{"formula": "Na3LiMn2O6", "sg": "C2/m", "xc": "r2SCAN+U", "average Bader charge of Na [e]": 0.86, "average Bader charge of Li [e]": 0.90, "average Bader charge of Mn [e]": 1.98, "average Bader charge of O [e]": -1.24}
{"formula": "Y2NbMnSi2", "sg": "P-4m2", "xc": "r2SCAN", "bulk modulus B [GPa]": 94}
{"formula": "MnVS4", "sg": "P2/m", "xc": "r2SCAN+rVV10", "σ_abs/V for a small spherical nanoparticle in water at λ = 400–700 nm [μm²/μm³]": 13, "σ_abs/V for a small spherical nanoparticle in water at λ = 700–1350 nm [μm²/μm³]": 5.8}
{"formula": "CsNa2CeI6", "sg": "R3", "xc": "r2SCAN+U", "abs(m_spin) on Ce (SOC) [Bohr magnetons]": 1.02, "total m_s (with SOC) [μB per formula unit]": 0.99}
{"formula": "AcHI", "sg": "R-3m", "xc": "r2SCAN+rVV10", "maximum iodine nuclear quadrupole resonance (NQR) frequency [MHz]": 23.2}
{"formula": "RbMgPuBr6", "sg": "P-31c", "xc": "r2SCAN+rVV10", "abs(m_spin) on Pu (SOC) [Bohr magnetons]": 4.64, "total m_s (with SOC) [μB per formula unit]": 4.86}
{"formula": "Co2TaGa", "sg": "Fm-3m", "xc": "r2SCAN", "logarithmic volume derivative of the magnetic moment": 1.09, "bulk modulus [GPa]": 218}
{"formula": "Rb2HgTcCl6", "sg": "C2/m", "xc": "r2SCAN+rVV10 shifted to the HSE06 gap", "static refractive index n(0)": 1.79, "electronic part of the relative permittivity (ε_el)": 3.20, "RI at 589 nm": 1.90, "birefringence Δn at long wavelengths": 0.060, "Δn at 589 nm": 0.177, "energy at which direct absorption first reaches 1 per micrometre [eV]": 2.53}
{"formula": "glauberite Na2Ca(SO4)2", "xc": "r2SCAN", "density-of-states mass of conduction electrons [mₑ]": 0.54, "effective density of states in the conduction band at 300 K [per cm³]": 9.9e+18, "CB1–CB2 separation [eV]": 1.35, "effective hole mass [mₑ]": 7.0, "m*_DOS,h [mₑ]": 13, "N_v at 300 K [per cm³]": 1.1e+21}
{"formula": "B11 TiAu", "xc": "r2SCAN", "absorptive part of the interband relative permittivity at 0.5 eV": 7.0, "absorptive part of the interband relative permittivity at 0.75 eV": 35, "absorptive part of the interband relative permittivity at 1 eV": 33, "absorptive part of the interband relative permittivity at 1.25 eV": 27, "absorptive part of the interband relative permittivity at 1.5 eV": 31, "absorptive part of the interband relative permittivity at 2 eV": 27}
{"formula": "YMg4Pt2", "sg": "P42/mnm", "xc": "r2SCAN", "average Bader charge of Y [e]": 1.76, "average Bader charge of Mg [e]": 1.46, "average Bader charge of Pt [e]": -3.80}
{"formula": "Ca4Zn2Ga", "sg": "R-3m", "xc": "r2SCAN", "plasma energy [eV]": 3.09, "root mean square (RMS) electron velocity on the Fermi surface [×10⁵ m/s]": 3.97, "figure of merit ρ_0λ [×10⁻¹⁶ Ω m²]": 23.0, "ħω_p,min [eV]": 3.07, "max. plasma freq. [eV]": 3.10, "resistivity scaling figure of merit ρλ for the best axis [×10⁻¹⁶ Ω m²]": 21.9}
{"formula": "BiThTe", "sg": "P4/nmm", "xc": "r2SCAN+rVV10", "wavelength at the reflectance minimum [nm]": 720, "reflectance at the local minimum of the reflection spectrum [%]": 33}
{"formula": "C15H10F2O", "sg": "P-1", "xc": "r2SCAN+rVV10", "elastic constant C24 [GPa]": 0.7, "elastic constant C25 [GPa]": -2.0, "elastic constant C26 [GPa]": -1.1, "elastic constant C34 [GPa]": -3.6, "elastic constant C35 [GPa]": 6.1, "elastic constant C36 [GPa]": -0.2}
{"formula": "LaPtZn2Si", "sg": "Imm2", "xc": "r2SCAN", "La 5d partial density of states at the Fermi level per eV per La atom": 0.95, "La 4f partial density of states at the Fermi level per eV per La atom": 0.085, "Pt 5d partial density of states at the Fermi level per eV per Pt atom": 0.29, "Zn 3d partial density of states at the Fermi level per eV per Zn atom": 0.015, "Si 3p partial density of states at the Fermi level per eV per Si atom": 0.38}
{"formula": "Zr6FeAg2", "sg": "P-62m", "xc": "r2SCAN", "Zr–Fe nearest-neighbor distance [Å]": 2.54, "Zr–Ag nearest-neighbor distance [Å]": 2.98}